DFT results

| formula | space group | system | functional | remark | result | lab value |
|---|---|---|---|---|---|---|
| AlHO3Sr2 | I4mm, No. 107 | - | DFT (LDA) | - | average high-frequency dielectric constant 3.859; direction-averaged n(0) 1.964; birefringence Δn (ne − no) 0.025 | - |
| Mg3Se2Te3Zn2 | Imm2, No. 44 | - | SevenNet-0 (machine-learned potential) | - | average volume per atom 29.6 Å³/atom | - |
| Au2In2S3Se | C2, No. 5 | - | r2SCAN+SOC | - | conduction-band effective mass 0.55 m₀ | - |
| AuK | Fm-3m, No. 225 | - | DFT-PBEsol | - | average volume per atom 36.1 Å³/atom | - |
| Cd2SSe2Zn | Imm2, No. 44 | - | r2SCAN+SOC | - | average volume per atom 25.4 Å³/atom | - |
| CrF6Ni | R-3, No. 148 | - | vdW-DF-C09 | not the ground state; doubtful: it includes the strain energy of another functional's geometry | ΔHf -2.24 eV per atom | - |
| AgPS | Pnma, No. 62 | - | PET-OMAD-S (machine-learned potential) | - | min. optical phonon freq. at Γ (imag. as negative) 21.65 1/cm | - |
| AgBeNaSe4Si | I-4, No. 82 | -1.6% uniaxial strain along [110] | DFT-PBEsol | - | average volume per atom 22.4 Å³/atom | - |
| AgS2Sc | C2, No. 5 | - | DFT-PBEsol | - | min. optical phonon freq. at Γ (imag. as negative) 50.54 1/cm | - |
| MgGeP2O8 | C2/m | -2% uniaxial strain along [001] | B3PW91 | - | calculated min. direct gap 5.828 eV | - |
| N2YZr | R-3m, No. 166 | - | MACE-MPA-0 (machine-learned potential) | - | average volume per atom 13.3 Å³/atom | - |
| Ru2SiP | P4/mmm | - | DFT-PBEsol | doubtful | mean carrier speed at the Fermi energy 4.602 10⁵ m/s | - |
| Cu6InMg | P-6m2, No. 187 | - | PET-OMAD-S (machine-learned potential) | without LO-TO splitting | highest-frequency Γ mode without LO–TO splitting 291 1/cm | - |
| Ir7NiTa4 | C2/m, No. 12 | +1% biaxial strain in the (001) plane | DFT-PBEsol | - | average volume per atom 14.9 Å³/atom | - |
| KCdP | P63/mmc | - | PBEsol+D3(BJ) | - | bulk modulus B 37 GPa | - |
| Al4CuPtRh2 | R-3m, No. 166 | - | DFT-PBEsol | without LO-TO splitting | highest-frequency Γ mode without LO–TO splitting 328 1/cm | - |
| hexagonal diamond Sn | P63/mmc | - | DFT-r2SCAN | without LO-TO splitting | highest-frequency Γ mode without LO–TO splitting 192 1/cm | Sn (β-Sn, I41/amd): highest zone-centre phonon 132.5 cm⁻¹ (Γ5 mode, neutron scattering) |
| ordered GeSe0.25Te0.75 | Cmmm, No. 65 | - | DFT-HSE06 | - | average volume per atom 25.4 Å³/atom | - |
| NbRh | P2/m, No. 10 | at 3 GPa | DFT-r2SCAN | - | longest Rh bond length in the first coordination shell 2.898 Å; (V − V0)/V0 -1.272 % | - |
| Ca2O4Ti | I4/mmm, No. 139 | - | PET-OMAD-S+D3(BJ) (machine-learned potential) | - | average volume per atom 11.9 Å³/atom | - |
| La2OY2 | P4/mmm, No. 123 | - | r2SCAN+D3(BJ) | doubtful: the cell and its end members may not have kept one structure | formation energy referenced to the Pm-3m phases of La4O and Y4O -61.89 meV atom⁻¹ | - |
| Al4Ir5Mo2Ru | I4/mmm, No. 139 | - | DFT-HSE06 | - | calculated band-gap energy 0.00 eV | - |
| Sc6CoNi3Zn2 | I4mm | +1.6% biaxial strain in the (001) plane | optB88-vdW | - | density of states within about 0.4 eV of the Fermi energy 0.730 states/eV per atom | - |
| Sc2In2GaN5 | R-3m | - | DFT-PBEsol | - | average volume per atom 11.3 Å³/atom | - |
| Cd5SnS4Se2 | P-3m1 | - | DFT-HSE06 | - | average volume per atom 21.9 Å³/atom | - |
| ClInS | P2_1/m, No. 11 | - | HSE06+D3 | - | mean distance d_avg of the 4 nearest atoms from the In site 2.465 Å | - |
| La2N2Zn | I4/mmm, No. 139 | - | optB86b-vdW | - | ΔHf -1.14 eV per atom | - |
| Cd2HgS4Zn | P-4m2, No. 115 | - | DFT-r2SCAN | - | ΔHf -0.70 eV per atom | - |
| Br3ClFr6H2 | Cm, No. 8 | - | DFT-r2SCAN | - | average distance from Cl to its 6 nearest neighbors 3.590 Å; average distance from Br to its 6 nearest neighbors 3.688 Å | - |
| PtS4Se2Sn2 | C2/m, No. 12 | +1% biaxial strain in the (100) plane, other dimensions held | evGW@r2SCAN | - | calculated min. direct gap 2.199 eV | - |
| Ta2Li | P21/m | on the lattice of Ta2Cu | DFT-r2SCAN | - | min. optical phonon freq. at Γ (imag. as negative) 56.23 1/cm | - |
| Br4CdI2InTl | C2, No. 5 | - | r2SCAN+D3(BJ)-ATM | - | ΔHf -1.09 eV per atom | - |